CsRbYb2P2 in P4mm
functional: r2SCAN+rVV10
mean Bader charge (Cs): 0.63 e
mean Bader charge (Rb): 0.71 e
mean Bader charge (Yb): 1.32 e
mean Bader charge (P): -1.99 e